Relaxed structures from a DFT study of these cases:
- an N vacancy with added O near the interface of Si3N4 on Si(001)
- an N vacancy near the interface of Si3N4 on Si(001)

They can include metastable forms and reference structures, such as a clean host or a free molecule. Learned potentials proposed many of the starting structures, and made any amorphous part.

A periodic cell (H18N71OSi163, net moment 1 μB), relaxed in r2SCAN:
253
Lattice="11.5491 0 0 0 11.5491 0 0.5542 0.4135 28.1478" pbc="T T T"
N 6.836 3.525 0.001
N 11.378 5.032 0.05
Si 6.573 8.951 0.06
N 6.563 10.64 0.111
H 0.074 6.001 0.22
N 4.023 3.941 0.429
N 4.164 0.241 0.557
Si 9.713 0.463 0.791
Si 9.916 4.551 0.964
Si 9.724 8.462 0.976
Si 2.465 3.479 1.125
Si 5.623 3.8 1.194
Si 2.556 11.533 1.231
Si 2.823 7.733 1.32
Si 5.652 11.423 1.403
Si 5.217 7.83 1.548
Si 9.973 2.367 2.213
Si 2.131 5.671 2.336
Si 9.777 6.378 2.37
Si 5.889 5.8 2.503
Si 9.639 10.205 2.479
Si 5.996 1.924 2.567
Si 2.179 9.646 2.569
Si 2.276 1.819 2.689
Si 5.728 9.682 2.921
Si 8.043 2.158 3.72
Si 0.195 6.049 3.698
Si 0.213 2.143 3.781
Si 7.882 6.039 3.769
Si 0.114 9.88 3.762
Si 3.974 5.764 3.886
Si 4.153 1.925 4.048
Si 7.837 9.843 3.952
Si 3.855 9.728 4.217
Si 0.204 4.099 5.108
Si 7.948 4.068 5.118
Si 0.19 7.918 5.138
Si 0.188 0.218 5.189
Si 7.911 0.263 5.225
Si 7.871 7.876 5.24
Si 4.064 3.917 5.3
Si 3.971 7.694 5.319
Si 4.024 0.115 5.49
Si 9.852 4.043 6.516
Si 9.834 7.843 6.548
Si 9.836 0.169 6.594
Si 2.084 4.016 6.567
Si 6.039 4.013 6.561
Si 2.044 7.834 6.617
Si 5.954 7.826 6.606
Si 2.035 0.189 6.69
Si 6.033 0.173 6.686
Si 9.845 2.134 7.918
Si 9.844 5.931 7.935
Si 9.847 9.755 7.94
Si 2.067 2.137 7.993
Si 6.006 2.129 7.986
Si 2.084 5.916 7.965
Si 5.994 5.911 7.959
Si 6.007 9.745 7.985
Si 2.1 9.754 7.98
Si 4.039 2.133 9.303
Si 7.946 2.125 9.319
Si 0.193 5.911 9.343
Si 4.042 5.933 9.295
Si 7.919 5.916 9.306
Si 7.94 9.722 9.335
Si 4.052 9.758 9.317
Si 11.718 2.131 9.36
Si 0.199 9.727 9.356
Si 4.056 0.167 10.614
Si 7.954 0.16 10.611
Si 11.755 11.702 10.639
Si 4.039 4.044 10.693
Si 7.927 4.037 10.719
Si 4.059 7.824 10.706
Si 7.922 7.791 10.718
Si 11.756 4.041 10.755
Si 0.217 7.797 10.751
Si 6.011 0.185 11.917
Si 2.138 0.18 11.98
Si 5.967 4.049 12.044
Si 9.853 11.662 12.002
Si 2.154 4.049 12.113
Si 9.84 4.039 12.109
Si 9.831 7.73 12.105
Si 2.16 7.796 12.127
Si 5.985 7.812 12.082
Si 5.968 2.076 13.304
Si 9.9 2.051 13.328
Si 9.798 9.707 13.334
Si 2.112 9.816 13.34
Si 6.011 9.841 13.285
Si 2.195 2.076 13.383
Si 5.961 5.901 13.525
Si 2.208 5.901 13.616
Si 9.873 5.873 13.622
Si 7.928 2.015 14.558
Si 4.085 9.983 14.595
Si 11.819 2.027 14.703
Si 7.89 9.743 14.702
Si 11.706 9.691 14.669
Si 4.116 2.119 14.76
Si 7.867 5.828 14.927
Si 11.844 5.824 15.032
Si 4.137 5.888 15.075
Si 4.158 8.167 15.984
Si 11.603 11.618 15.963
Si 7.88 11.728 15.971
Si 7.994 3.739 16.112
Si 3.966 0.237 16.156
Si 7.782 7.857 16.155
Si 11.854 7.897 16.225
Si 0.398 3.753 16.314
Si 4.112 3.773 16.455
H 9.672 9.754 17.167
Si 9.731 0.683 17.342
Si 9.761 8.257 17.303
Si 9.93 3.204 17.351
Si 2.353 8.557 17.386
Si 1.887 11.55 17.372
Si 6.007 11.721 17.38
Si 5.928 8.553 17.491
Si 6.24 3.256 17.619
Si 2.161 2.706 17.654
N 6.08 10.163 18.199
N 2.064 10.062 18.296
N 1.311 1.251 18.443
N 6.261 1.576 18.455
N 2.824 7.386 18.579
N 9.882 4.153 18.909
H 6.434 6.756 18.895
N 5.716 7.478 18.859
H 6.858 10.132 18.872
N 6.741 4.363 18.951
H 11.619 7.452 18.97
O 2.696 3.117 19.169
N 4.196 5.161 19.426
Si 4.22 6.86 19.405
Si 1.405 7.131 19.514
N 11.081 9.844 19.537
Si 9.899 11.128 19.476
N 1.29 5.412 19.565
Si 9.79 8.658 19.613
Si 8.302 4.089 19.669
Si 1.191 10.002 19.817
Si 11.376 4.488 19.862
Si 0.649 1.304 20.035
Si 2.712 4.485 19.979
N 8.691 10.025 20.117
Si 6.429 1.705 20.187
Si 5.516 4.382 20.222
N 10.578 0.798 20.432
N 0.449 2.983 20.518
H 9.941 1.574 20.59
N 7.876 2.59 20.587
N 1.633 8.538 20.605
H 4.023 10.46 20.732
N 5.217 2.79 20.781
N 1.522 11.435 20.842
H 6.224 8.769 20.856
N 9.278 7.732 21.019
N 8.385 5.03 21.122
N 3.927 7.164 21.137
N 5.879 0.503 21.443
N 10.947 5.118 21.438
Si 3.003 8.487 21.614
Si 8.356 9.184 21.61
N 3.001 4.429 21.71
N 5.729 5.234 21.708
N 6.609 9.164 21.719
N 3.88 10.19 21.717
H 6.44 5.951 21.756
Si 9.56 6.142 21.751
Si 11.233 3.462 22
Si 8.309 3.557 21.988
Si 4.892 1.801 22.141
Si 4.15 5.741 22.167
Si 2.559 11.486 22.225
N 3.174 1.56 22.279
Si 5.732 10.527 22.27
N 9.787 2.744 22.378
H 11.548 8.711 22.353
Si 2.49 3.116 22.748
H 11.016 11.587 22.795
N 0.819 2.982 23.148
N 11.324 8.015 23.052
N 2.473 8.252 23.139
N 8.954 9.528 23.24
N 9.277 6.434 23.465
N 7.995 3.791 23.702
N 8.217 0.928 23.839
N 5.426 2.006 23.799
Si 9.835 8.088 23.844
N 2.14 10.889 23.847
N 10.897 11.515 23.808
Si 9.108 2.401 23.9
N 4.16 5.985 23.883
Si 1.164 7.504 23.861
N 1.396 5.849 23.976
N 6.038 10.801 23.969
H 0.561 5.336 24.225
Si 9.233 11.071 24.172
N 3.079 3.535 24.286
H 4.396 7.906 24.337
Si 6.584 0.873 24.429
Si 8.372 5.315 24.484
Si 2.68 9.306 24.45
Si 2.797 5.205 24.709
N 4.318 8.833 24.745
Si 11.99 2.756 24.797
Si 0.793 11.564 24.785
N 7.017 6.29 24.863
Si 4.445 2.8 25.029
Si 5.456 5.657 24.967
N 10.288 2.51 25.057
N 1.416 8.428 25.342
Si 5.592 9.767 25.311
N 1.285 1.509 25.529
N 10.112 8.402 25.561
N 5.21 4.151 25.736
N 11.956 4.125 25.82
N 8.809 10.832 25.847
N 9.102 4.87 26.007
N 11.905 10.715 26.147
N 6.58 1.006 26.166
Si 10.327 3.739 26.221
N 3.916 1.753 26.294
N 6.987 8.836 26.269
Si 11.666 9.036 26.272
N 2.797 5.334 26.443
Si 6.751 7.067 26.422
Si 8.824 9.221 26.357
N 5.167 6.527 26.533
N 4.751 10.609 26.504
Si 2.298 1.733 26.936
Si 5.034 0.662 26.988
Si 4.427 5.065 27.034
H 4.088 10.049 27.024
Si 8.008 11.94 27.022
Si 1.397 4.585 27.116
H 10.339 3.272 27.607
Si 8.569 5.073 27.673
N 7.777 6.575 27.662
Si 12.003 11.083 27.829
N 9.044 1.338 27.878
N 2.035 3.199 27.914
H 3.007 8.333 28.033
N 11.609 9.251 28.031
N 2.043 11.895 27.986
H 7.737 2.973 28.106
H 8.361 7.304 28.061
N 8.848 8.992 28.063

A periodic cell (H18N71OSi163, charge -1), relaxed in r2SCAN:
253
Lattice="11.5491 0 0 0 11.5491 0 0.5542 0.4135 28.1478" pbc="T T T"
N 6.82 3.524 0.006
Si 6.534 8.944 0.002
N 11.364 5.012 0.065
N 6.524 10.633 0.09
H 0.042 5.988 0.215
N 3.998 3.951 0.444
N 4.129 0.219 0.53
Si 9.691 0.443 0.773
Si 9.713 8.454 0.918
Si 9.896 4.532 0.965
Si 2.443 3.461 1.121
Si 5.604 3.799 1.194
Si 2.522 11.519 1.2
Si 2.807 7.714 1.332
Si 5.616 11.411 1.378
Si 5.206 7.829 1.536
Si 9.953 2.345 2.211
Si 2.112 5.655 2.354
Si 9.759 6.37 2.361
Si 5.873 5.799 2.506
Si 9.633 10.178 2.459
Si 5.969 1.911 2.559
Si 2.159 9.638 2.565
Si 2.253 1.798 2.685
Si 5.712 9.679 2.911
Si 8.019 2.143 3.722
Si 0.17 6.038 3.709
Si 0.192 2.129 3.789
Si 7.868 6.031 3.776
Si 0.097 9.867 3.766
Si 3.964 5.755 3.9
Si 7.826 9.83 3.941
Si 4.133 1.915 4.05
Si 3.842 9.724 4.214
Si 0.184 4.085 5.126
Si 7.934 4.055 5.132
Si 0.169 0.204 5.205
Si 7.9 0.247 5.233
Si 0.17 7.91 5.151
Si 7.856 7.872 5.248
Si 4.056 3.906 5.317
Si 3.959 7.691 5.328
Si 4.011 0.106 5.498
Si 9.835 4.03 6.545
Si 9.817 0.16 6.622
Si 2.073 4.005 6.584
Si 6.032 4.002 6.593
Si 2.031 7.827 6.627
Si 5.943 7.822 6.624
Si 9.817 7.842 6.57
Si 2.024 0.178 6.705
Si 6.021 0.16 6.702
Si 2.061 2.125 8.016
Si 6.002 2.11 8.021
Si 9.832 2.121 7.962
Si 2.077 5.911 7.979
Si 5.991 5.912 7.991
Si 9.834 5.93 7.96
Si 2.087 9.743 7.999
Si 5.995 9.736 8.016
Si 9.827 9.747 7.981
Si 4.03 2.12 9.339
Si 4.03 5.933 9.319
Si 4.035 9.744 9.345
Si 7.934 2.102 9.379
Si 11.72 2.116 9.397
Si 0.19 5.909 9.366
Si 7.919 5.928 9.351
Si 0.194 9.718 9.388
Si 7.919 9.717 9.39
Si 4.042 11.697 10.65
Si 4.029 4.046 10.72
Si 4.041 7.815 10.748
Si 0.217 11.685 10.686
Si 7.951 11.686 10.7
Si 7.913 4.04 10.753
Si 11.76 4.04 10.78
Si 0.219 7.789 10.789
Si 7.915 7.796 10.796
Si 2.144 11.703 12.045
Si 5.976 11.704 11.981
Si 9.84 4.032 12.123
Si 5.948 4.074 12.085
Si 5.952 7.798 12.148
Si 9.887 11.629 12.077
Si 2.154 4.063 12.154
Si 2.151 7.794 12.189
Si 9.854 7.756 12.17
Si 5.943 2.091 13.313
Si 2.189 2.082 13.407
Si 9.915 2.05 13.352
Si 2.146 9.798 13.437
Si 5.993 9.809 13.372
Si 9.915 9.697 13.481
Si 5.901 5.902 13.627
Si 9.847 5.867 13.629
Si 2.179 5.903 13.693
Si 7.914 1.986 14.527
Si 11.828 2.052 14.743
Si 7.923 9.698 14.715
Si 4.089 9.892 14.742
Si 4.104 2.159 14.787
Si 11.841 9.694 14.9
Si 7.857 5.824 14.951
Si 11.778 5.83 15.059
Si 4.069 5.96 15.232
Si 7.917 11.694 15.933
Si 4.09 0.265 16.13
Si 7.932 3.705 16.063
Si 11.739 11.709 16.105
Si 7.816 7.843 16.184
Si 11.86 3.797 16.345
Si 4.065 8.202 16.316
Si 11.798 7.802 16.394
Si 4.099 3.782 16.536
H 9.715 9.78 17.124
Si 9.741 0.635 17.308
Si 9.815 3.09 17.31
Si 2.12 0.282 17.439
Si 9.726 8.301 17.388
Si 6.095 11.695 17.387
Si 6.035 8.515 17.547
Si 6.216 3.206 17.61
N 1.322 7.696 17.783
Si 2.128 3.352 17.961
N 6.182 10.149 18.2
Si 2.736 8.633 18.323
N 2.242 10.387 18.347
N 6.313 1.554 18.443
N 1.781 1.679 18.53
O 11.498 5.564 18.614
N 9.607 3.852 18.904
N 6.644 4.325 18.904
N 5.965 7.47 18.945
H 6.908 10.146 18.927
H 6.736 6.82 19.052
Si 0.742 6.896 19.152
N 4.175 5.251 19.346
Si 4.385 6.999 19.455
Si 9.978 11.214 19.474
N 11.18 9.966 19.591
Si 8.122 4.035 19.691
Si 11 4.477 19.708
Si 9.896 8.737 19.695
Si 1.306 10.251 19.811
H 11.24 7.604 19.944
Si 0.809 1.523 20.001
Si 2.62 4.777 20.006
H 10.061 1.83 20.131
Si 5.396 4.355 20.145
N 10.7 1.043 20.163
Si 6.364 1.71 20.194
N 2.092 8.827 20.154
N 8.795 10.155 20.181
N 1.803 6.293 20.311
N 0.494 3.222 20.419
N 5.047 2.754 20.633
N 7.738 2.629 20.675
H 6.134 8.799 20.904
N 1.529 11.657 20.852
N 9.142 7.806 21.004
N 8.316 5.067 21.073
H 3.793 9.943 21.073
N 4.145 7.169 21.225
Si 2.515 7.648 21.238
N 10.844 5.206 21.29
N 5.941 0.617 21.489
Si 8.284 9.275 21.588
N 3.06 4.454 21.716
N 5.761 5.089 21.685
H 6.483 5.798 21.651
Si 9.458 6.217 21.697
N 6.562 9.297 21.685
Si 11.234 3.607 21.94
N 3.941 10.462 21.937
Si 8.255 3.617 21.995
Si 4.867 1.868 22.119
Si 4.254 5.722 22.184
Si 2.623 11.569 22.205
N 3.164 1.656 22.335
N 9.789 2.854 22.325
Si 5.643 10.632 22.252
H 11.455 8.835 22.478
Si 2.496 3.189 22.755
N 2.245 8.121 22.836
H 10.987 11.58 22.766
N 11.186 7.98 22.953
N 0.804 3.07 23.089
N 8.885 9.562 23.24
N 9.202 6.441 23.433
N 7.979 3.805 23.707
N 2.047 10.892 23.745
N 8.204 0.97 23.827
N 5.418 2.082 23.789
Si 9.119 2.425 23.841
Si 1.031 7.457 23.777
Si 9.733 8.102 23.809
N 10.847 11.53 23.775
N 4.165 5.983 23.897
N 1.312 5.822 24.011
N 6.017 10.864 23.968
H 4.394 7.928 24.124
Si 2.618 9.265 24.076
Si 9.185 11.095 24.154
N 3.032 3.577 24.323
Si 6.563 0.919 24.411
H 0.548 5.33 24.467
Si 8.349 5.318 24.483
N 4.234 8.84 24.547
Si 11.99 2.78 24.741
Si 2.77 5.252 24.711
Si 0.762 11.559 24.727
N 6.996 6.282 24.89
N 10.289 2.526 25.007
Si 4.416 2.826 25.028
Si 5.435 5.664 25.002
N 1.364 8.47 25.149
Si 5.475 9.783 25.2
N 1.266 1.511 25.471
N 10.073 8.411 25.518
N 11.94 4.111 25.827
N 5.178 4.161 25.773
N 8.783 10.851 25.837
N 9.095 4.872 26.004
N 11.875 10.723 26.101
N 6.547 1.02 26.162
Si 10.308 3.721 26.2
Si 11.661 9.04 26.169
N 3.889 1.739 26.267
N 6.956 8.836 26.256
Si 8.796 9.233 26.324
Si 6.733 7.077 26.433
N 2.764 5.372 26.457
N 4.701 10.576 26.466
N 5.144 6.547 26.559
Si 5.001 0.633 26.949
Si 2.271 1.723 26.891
H 3.951 10.058 26.904
Si 7.97 11.943 27.006
Si 1.382 4.58 27.117
Si 4.391 5.088 27.051
H 10.302 3.244 27.584
Si 8.554 5.068 27.666
N 7.762 6.571 27.674
Si 11.976 11.062 27.78
N 9.004 1.327 27.888
N 2.027 3.188 27.898
H 2.972 8.3 28.05
N 8.823 8.999 28.035
N 11.596 9.229 27.959
N 2.008 11.889 27.956
H 7.712 2.969 28.102
H 8.356 7.301 28.056

A periodic cell (H18N71OSi163, charge -1), relaxed in r2SCAN:
253
Lattice="11.5491 0 0 0 11.5491 0 0.5542 0.4135 28.1478" pbc="T T T"
N 11.375 5.034 0.043
Si 6.573 8.951 0.058
N 6.562 10.64 0.106
H 0.085 5.995 0.234
N 4.023 3.94 0.422
N 4.165 0.24 0.552
Si 9.71 0.465 0.79
Si 9.915 4.554 0.962
Si 9.723 8.461 0.976
Si 2.464 3.481 1.123
Si 5.622 3.801 1.192
Si 2.556 11.534 1.229
Si 2.825 7.737 1.32
Si 5.652 11.424 1.4
Si 5.218 7.832 1.546
Si 9.973 2.372 2.211
Si 2.133 5.676 2.336
Si 9.778 6.382 2.369
Si 5.891 5.802 2.501
Si 9.639 10.207 2.477
Si 5.996 1.926 2.564
Si 2.178 9.65 2.568
Si 2.276 1.822 2.685
Si 5.73 9.685 2.919
Si 8.042 2.162 3.718
Si 0.197 6.053 3.697
Si 0.214 2.148 3.776
Si 7.883 6.042 3.768
Si 0.115 9.884 3.761
Si 3.977 5.769 3.885
Si 4.152 1.93 4.043
Si 7.839 9.846 3.951
Si 3.856 9.733 4.215
Si 0.207 4.102 5.108
Si 7.95 4.072 5.12
Si 0.193 7.922 5.141
Si 0.192 0.224 5.188
Si 7.914 0.268 5.226
Si 7.874 7.88 5.242
Si 4.066 3.921 5.3
Si 3.972 7.699 5.32
Si 4.026 0.121 5.486
Si 9.858 4.046 6.516
Si 9.841 0.175 6.593
Si 2.087 4.02 6.569
Si 6.041 4.019 6.562
Si 2.047 7.837 6.621
Si 5.955 7.833 6.607
Si 9.839 7.846 6.551
Si 2.038 0.192 6.69
Si 6.033 0.18 6.684
Si 9.85 2.138 7.918
Si 9.85 5.933 7.936
Si 9.854 9.763 7.935
Si 2.073 2.14 7.995
Si 6.01 2.135 7.987
Si 2.09 5.92 7.968
Si 5.997 5.917 7.96
Si 2.106 9.76 7.982
Si 6.009 9.754 7.983
Si 4.044 2.136 9.308
Si 7.951 2.131 9.321
Si 0.199 5.915 9.348
Si 4.047 5.936 9.301
Si 7.923 5.922 9.304
Si 7.946 9.733 9.327
Si 4.057 9.763 9.322
Si 11.723 2.135 9.364
Si 0.205 9.733 9.358
Si 0.213 0.158 10.646
Si 4.06 0.172 10.622
Si 7.957 0.166 10.616
Si 4.044 4.047 10.7
Si 7.93 4.043 10.721
Si 4.066 7.827 10.711
Si 7.934 7.803 10.707
Si 0.213 4.044 10.76
Si 0.225 7.804 10.755
Si 6.016 0.192 11.925
Si 2.144 0.188 11.992
Si 5.974 4.049 12.049
Si 9.856 11.668 12.005
Si 9.841 4.048 12.107
Si 2.158 4.052 12.121
Si 9.836 7.738 12.101
Si 2.168 7.801 12.135
Si 6.006 7.817 12.068
Si 5.96 2.079 13.321
Si 9.904 2.061 13.326
Si 9.808 9.712 13.337
Si 2.129 9.82 13.349
Si 6.022 9.838 13.278
Si 2.2 2.083 13.4
Si 5.973 5.912 13.511
Si 2.215 5.907 13.625
Si 9.883 5.884 13.619
Si 7.932 2.016 14.56
Si 4.108 9.99 14.6
Si 11.818 2.042 14.712
Si 7.897 9.749 14.703
Si 11.717 9.704 14.675
Si 4.113 2.137 14.791
Si 7.874 5.83 14.922
Si 11.844 5.826 15.043
Si 4.16 5.894 15.073
Si 4.16 8.172 15.983
Si 11.617 11.633 15.966
Si 7.887 11.733 15.98
Si 8.003 3.74 16.111
Si 3.958 0.239 16.166
Si 7.782 7.86 16.154
Si 11.864 7.904 16.225
Si 0.426 3.758 16.328
Si 4.097 3.821 16.47
H 9.668 9.76 17.18
Si 9.743 0.692 17.347
Si 9.942 3.208 17.341
Si 9.764 8.261 17.296
Si 2.357 8.57 17.389
Si 1.894 11.568 17.386
Si 6.003 11.72 17.375
Si 5.927 8.554 17.493
Si 2.166 2.631 17.63
Si 6.234 3.269 17.603
N 6.082 10.163 18.203
N 2.07 10.065 18.313
N 1.25 1.214 18.485
N 6.255 1.58 18.45
N 2.822 7.383 18.577
N 9.88 4.152 18.907
H 6.427 6.749 18.89
N 5.714 7.476 18.863
H 6.865 10.133 18.869
N 6.741 4.363 18.951
H 11.613 7.438 18.973
O 2.692 3.085 19.153
N 4.192 5.153 19.426
Si 4.215 6.852 19.4
Si 1.403 7.118 19.507
N 11.076 9.841 19.545
Si 9.895 11.129 19.484
N 1.291 5.397 19.558
Si 9.788 8.655 19.606
Si 8.301 4.085 19.664
Si 1.188 9.997 19.822
Si 11.374 4.478 19.855
Si 2.71 4.456 19.954
Si 0.616 1.284 20.067
N 8.683 10.017 20.111
Si 6.425 1.704 20.177
Si 5.515 4.377 20.215
N 10.551 0.774 20.49
N 0.435 2.973 20.526
N 7.87 2.589 20.59
N 1.624 8.524 20.608
H 9.913 1.548 20.65
H 4.014 10.455 20.732
N 5.213 2.785 20.779
H 6.222 8.761 20.854
N 1.503 11.417 20.874
N 9.279 7.73 21.019
N 8.382 5.029 21.12
N 3.925 7.156 21.135
N 5.876 0.498 21.439
N 10.947 5.12 21.433
Si 2.997 8.476 21.61
Si 8.354 9.181 21.604
N 2.994 4.414 21.698
N 5.726 5.224 21.706
H 6.428 5.951 21.746
Si 9.558 6.14 21.745
N 6.606 9.157 21.718
N 3.878 10.183 21.718
Si 11.228 3.467 22.001
Si 8.3 3.56 21.987
Si 4.889 1.795 22.135
Si 4.142 5.727 22.154
Si 2.556 11.475 22.233
N 3.171 1.551 22.283
H 11.548 8.68 22.323
Si 5.728 10.521 22.262
N 9.78 2.755 22.384
Si 2.485 3.108 22.741
H 11.016 11.583 22.793
N 0.814 2.981 23.149
N 11.326 8.019 23.056
N 2.473 8.25 23.141
N 8.95 9.527 23.237
N 9.276 6.433 23.461
N 7.984 3.791 23.704
N 8.216 0.927 23.836
N 5.425 2.002 23.794
Si 9.834 8.088 23.838
N 10.898 11.513 23.807
Si 9.101 2.404 23.901
N 4.156 5.977 23.873
Si 1.164 7.503 23.861
N 2.146 10.885 23.861
N 1.393 5.847 23.973
N 6.036 10.798 23.964
H 0.558 5.333 24.212
Si 9.233 11.069 24.167
N 3.075 3.53 24.28
H 4.399 7.904 24.33
Si 6.582 0.87 24.423
Si 8.369 5.316 24.479
Si 2.681 9.301 24.454
Si 2.795 5.199 24.701
N 4.319 8.827 24.748
Si 11.984 2.753 24.796
Si 0.792 11.56 24.785
N 7.012 6.29 24.857
Si 4.443 2.797 25.022
Si 5.452 5.654 24.958
N 10.281 2.509 25.059
N 1.416 8.423 25.345
Si 5.592 9.765 25.306
N 1.28 1.508 25.53
N 10.111 8.4 25.558
N 5.208 4.148 25.73
N 11.952 4.122 25.819
N 8.808 10.831 25.843
N 9.1 4.873 26.004
N 11.902 10.712 26.148
N 6.579 1.004 26.161
Si 10.323 3.74 26.219
N 3.914 1.75 26.289
N 6.986 8.835 26.263
Si 11.665 9.033 26.272
N 2.795 5.33 26.436
Si 6.747 7.066 26.416
Si 8.823 9.22 26.353
N 5.163 6.525 26.526
N 4.752 10.607 26.499
Si 2.296 1.732 26.933
Si 5.033 0.661 26.983
Si 4.425 5.062 27.028
H 4.097 10.043 27.026
Si 8.007 11.939 27.018
Si 1.395 4.584 27.112
H 10.334 3.277 27.606
Si 8.567 5.075 27.67
N 7.773 6.576 27.656
Si 12.002 11.082 27.83
N 9.043 1.337 27.873
N 2.034 3.199 27.91
H 3.005 8.336 28.034
N 11.607 9.249 28.03
N 2.043 11.894 27.983
H 7.737 2.975 28.103
N 7.388 3.94 28.144
H 8.357 7.306 28.053
N 8.847 8.991 28.059
